Calculated properties

bare W(110), surface W atom (bonded to 10 W, and to C of the adsorbate; level with the adsorbate-free surface's top heavy atom; one of 2 alike) beside reacted HfCp2Me2 (split into C10H10Hf (on W) and 2 × CH3 (on W)), coverage 0.88 per nm²
functional: RPBE ΔSCF on r2SCAN+rVV10 geometries
remark: its lab check passed, but had no case like this; other products may be lower
E$_B$(W 4f7/2) (E$_F$ = 0, calibrated to one experimental line): 31.16 eV
binding energy offset of the tungsten 4f7/2 photoemission peak from the substrate's own peak: -0.23 eV